* the second transition state in the aqueous cleavage of the Si-O bond of Si(OH)F2-OSi(OH)3 (a cluster model of SiO2) by F⁻, 3 further explicit waters, etchant at 1 mol/L, associative path; at this point: Si-O forms: B3LYP-D4/C-PCM r(Si–O_leaving) 1.697 Å, imaginary frequency (absolute value) 73 cm^-1, silicon–oxygen separation along the forming bond 2.987 Å, angle of the bond being formed to the leaving-group bond 83 °
* the second transition state in the aqueous cleavage of the Si-O bond of Si(CH3)2F-OSiH3 (a cluster model of a low-k organosilicate) by OH⁻, 3 further explicit waters, etchant at 1 mol/L, associative path; at this point: Si-O breaks: B3LYP-D4/C-PCM r(Si–O_leaving) 2.326 Å, imaginary frequency (absolute value) 125 cm^-1
* first transition state in the aqueous cleavage of the Si-O bond of Si(CH(CH3)2)(OH)2-OSiH3 (a cluster model of a low-k film or a silane's monolayer) by HF, 3 further explicit waters, etchant at 1 mol/L, associative path; at this point: Si-F forms and H transfer: B3LYP-D4/C-PCM r(Si–O_leaving) 1.704 Å, imaginary frequency (absolute value) 145 cm^-1, silicon–fluorine separation along the forming bond 2.118 Å, angle of the bond being formed to the leaving-group bond 173 °
* first transition state in the wet etching of SiO2 by F⁻(aq), modeled as Si-O bond breaking in the Si(OH)3-OSiH3 cluster, 4 further explicit waters, etchant at 1 mol/L, associative path; at this point: Si-F forms: B3LYP-D4/C-PCM r(Si–O_leaving) 1.666 Å, imaginary frequency (absolute value) 163 cm^-1, silicon–fluorine separation along the forming bond 2.193 Å, angle of the bond being formed to the leaving-group bond 177 °
* the second transition state in the aqueous cleavage of the Si-O bond of SiF3-OSiH3 (a cluster model of SiO2) by F⁻ with NH4⁺, 3 further explicit waters, etchant at 1 mol/L, its parts already together, associative path; at this point: Si-O forms: B3LYP-D4/C-PCM r(Si–O_leaving) 1.682 Å, imaginary frequency (absolute value) 96 cm^-1, silicon–oxygen separation along the forming bond 2.894 Å, angle of the bond being formed to the leaving-group bond 76 °
* first intermediate on the reaction profile for Si-O bond breaking in water with HF as the etchant (SiO2 represented by the Si(OSiH3)(OH)2-OSiH3 cluster), 1 further explicit water, etchant at 1 mol/L, associative path; at this point: adduct: B3LYP-D4/C-PCM r(Si–O_leaving) 1.650 Å, Si–F bond distance (new bond) 1.704 Å, ∠(new bond, bond to LG) 94 °
* third intermediate in the aqueous cleavage of the Si-O bond of SiF3-OSi(NH2)3 (a cluster model of silicon oxynitride) by acid hydrolysis with H3O⁺, 3 further explicit waters, etchant at 1 mol/L, associative path; at this point: adduct: B3LYP-D4/C-PCM r(Si–O_leaving) 1.960 Å
* first transition state in the aqueous cleavage of the Si-O bond of Si(OH)-O at a bridgehead of the cage Si(OSiH2O)3SiH (a cluster model of SiO2) by H3PO4, 3 further explicit waters, etchant at 1 mol/L, associative path; at this point: Si-O forms: B3LYP-D4/C-PCM r(Si–O_leaving) 1.690 Å, imaginary frequency (absolute value) 107 cm^-1, silicon–oxygen separation along the forming bond 2.260 Å, angle of the bond being formed to the leaving-group bond 178 °
* first activated complex formed when an aqueous OH⁻ ion breaks the silicon–oxygen bond of the SiO2 model compound SiF3-OSi(OH)2F, 3 further explicit waters, etchant at 1 mol/L, associative path; at this point: Si-O forms: B3LYP-D4/C-PCM (remark: the vibrations don't confirm a saddle) r(Si–O_leaving) 1.578 Å, imaginary frequency (absolute value) 23 cm^-1, silicon–oxygen separation along the forming bond 2.743 Å, angle of the bond being formed to the leaving-group bond 82 °
* gaseous Si(OSiH3)⁺, singlet, cation of: (siloxo)silicon: ωB97X-D3(BJ) Si–O distance (center to ligand) 1.539 Å
* intermediate in the aqueous cleavage of the Si-O bond of Si(OSiH3)2(CH3)-OSiH3 (a cluster model of a low-k organosilicate) by H2SO4, 3 further explicit waters, etchant at 1 mol/L, its parts already together, associative path; at this point: adduct: B3LYP-D4/C-PCM r(Si–O_leaving) 1.946 Å
* first intermediate in the aqueous cleavage of the Si-O bond of Si(OSiH3)2(OH)-OH (a cluster model of SiO2) by HF with H3O⁺, 3 further explicit waters, etchant at 1 mol/L, its parts already together, associative path; at this point: adduct: B3LYP-D4/C-PCM r(Si–O_leaving) 1.679 Å, Si–F bond distance (new bond) 1.732 Å, ∠(new bond, bond to LG) 90 °
* third intermediate in the aqueous cleavage of the Si-O bond of Si(NH2)(OH)2-OSiH3 (a cluster model of silicon oxynitride) by acid hydrolysis with H3O⁺, 3 further explicit waters, etchant at 1 mol/L, associative path; at this point: adduct: B3LYP-D4/C-PCM r(Si–O_leaving) 1.892 Å
* TS1 structure for attack of HF on Si(OSiH3)(OH)2-OSiH3 (a molecular model of SiO2) leading to Si–O cleavage in water, 3 further explicit waters, etchant at 1 mol/L, associative path; at this point: Si-F forms and 2 H transfers: B3LYP-D4/C-PCM r(Si–O_leaving) 1.646 Å, imaginary frequency (absolute value) 166 cm^-1, silicon–fluorine separation along the forming bond 2.110 Å, angle of the bond being formed to the leaving-group bond 83 °
* transition state in the aqueous cleavage of the Si-O bond of Si(CH3)3-OSiH3 (a cluster model of a low-k organosilicate) by H2SO4, 3 further explicit waters, etchant at 1 mol/L, its parts already together, direct path with no adduct; at this point: Si-O forms, Si-O breaks and 2 H transfers: B3LYP-D4/C-PCM r(Si–O_leaving) 1.996 Å, imaginary frequency (absolute value) 106 cm^-1, silicon–oxygen separation along the forming bond 2.145 Å, angle of the bond being formed to the leaving-group bond 178 °
* the first transition state in the aqueous cleavage of the Si-O bond of SiF2-O in the ring SiF2O(SiH2O)2 (a cluster model of strained SiO2) by OH⁻, 3 further explicit waters, etchant at 1 mol/L, associative path; at this point: Si-O forms and H transfer: B3LYP-D4/C-PCM r(Si–O_leaving) 1.612 Å, imaginary frequency (absolute value) 667 cm^-1, silicon–oxygen separation along the forming bond 2.926 Å, angle of the bond being formed to the leaving-group bond 75 °
* the gas-phase reaction Si(CH3)3(N(CH3)2) + Si(OH)(NH2)3 → Si(CH3)3(OSi(NH2)3) + HN(CH3)2, second reactant: a molecular model of a silanol on nitride; surface modeled: silicon nitride: ωB97X-D3(BJ) interatomic distance R(Si-O) of the newly created bond in the first product 1.65 Å, Mayer bond order of the new Si-O bond in the first product 1.10, net atomic charge on the first product's reaction-site Si from Hirshfeld population analysis 0.45 e, length of the newly formed H–N bond in the second product 1.01 Å, Mayer bond order of the new H-N bond in the second product 0.98
* first transition state in the aqueous cleavage of the Si-O bond of Si(OSiH3)3-OH (a cluster model of SiO2) by NH2OH (by its O), 3 further explicit waters, etchant at 1 mol/L, associative path; at this point: Si-O forms: B3LYP-D4/C-PCM r(Si–O_leaving) 1.620 Å, imaginary frequency (absolute value) 99 cm^-1, silicon–oxygen separation along the forming bond 2.446 Å, angle of the bond being formed to the leaving-group bond 82 °
* second intermediate in the aqueous cleavage of the Si-O bond of Si(OH)3-OSi(OH)3 (a cluster model of SiO2) by acid hydrolysis with H3O⁺, 4 further explicit waters, etchant at 1 mol/L, associative path; at this point: adduct: B3LYP-D4/C-PCM r(Si–O_leaving) 1.881 Å
* fourth transition state in the aqueous cleavage of the Si-O bond of Si(OSiH3)2(NH2)-OSiH3 (a cluster model of silicon oxynitride) by acid hydrolysis with H3O⁺, 3 further explicit waters, etchant at 1 mol/L, associative path; at this point: Si-O breaks: B3LYP-D4/C-PCM r(Si–O_leaving) 2.348 Å, imaginary frequency (absolute value) 117 cm^-1
* second transition state in the aqueous cleavage of the Si-O bond of Si(OH)-O at a corner of the cube Si8O12, whose other corners bear H (a cluster model of SiO2) by H3PO4, 3 further explicit waters, etchant at 1 mol/L, associative path; at this point: Si-O breaks and 2 H transfers: B3LYP-D4/C-PCM r(Si–O_leaving) 1.965 Å, imaginary frequency (absolute value) 672 cm^-1
* third intermediate in the aqueous cleavage of the Si-O bond of Si(OSiH3)F2-OSiH3 (a cluster model of SiO2) by water (helped by NH4⁺), 3 further explicit waters, etchant at 1 mol/L, associative path; at this point: adduct: B3LYP-D4/C-PCM r(Si–O_leaving) 1.646 Å
* the first intermediate in the aqueous cleavage of the Si-O bond of Si(OH)3-OGa(OH)2(H2O) (a cluster model of a silicate of Ga) by HF with H3O⁺, 3 further explicit waters, etchant at 1 mol/L, its parts already together, associative path; at this point: adduct: B3LYP-D4/C-PCM r(Si–O_leaving) 1.647 Å, Si–F bond distance (new bond) 1.784 Å, ∠(new bond, bond to LG) 90 °
* product complex of the vapor-phase ligand redistribution Nb(CH3O)5 + Si2H6 → NbH(CH3O)4 + CH3OSiH2SiH3, singlet: ωB97X-D3(BJ) Si-O bond distance (bond that forms during the reaction) 1.73 Å, Mayer bond order of the Si–O bond formed in the reaction 0.79